Simulation summary

## freestanding (101)-oriented tetragonal Hf0.5Zr0.5O2 (P42/nmc) thin film with a thickness of 5 cation layers, Miller indices referred to a 3.6 × 3.6 × 5.2 Å cell, alternating Hf and Zr planes, 2 O each replaced by 2 F per surface per 45 Å² cell
one-shot HSE06 on r²SCAN+rVV10 orbitals and geometries results
remark: not checked against measurements; the k-mesh can miss a band edge
ionisation potential referenced to the higher of the two faces' vacuum levels: 9.97 eV
ionization potential (IP) at the face with the lower vacuum level: 9.93 eV
electron affinity of the surface with the higher vacuum level: 3.71 eV
electron affinity of the surface with the lower vacuum level: 3.68 eV
theoretical E_gap (counting any surface states): 6.26 eV